Within PBEsol on HSE06 geometries, a Cd-for-Mg substitution in periclase (magnesia) (charge +1, spin 1/2, about D2h symmetry, nucleus: Mg with 6 O at 2.06 to 2.15 Å, 2.15 Å from the atom with the most spin, mean of 4 alike) (remark: the isotropic part lacks core polarization) is found to have an isotropic part of the ²⁵Mg hyperfine tensor of 0.95 MHz and a ²⁵Mg axial hyperfine parameter b (A∥ = a + 2b) of 0.06 MHz.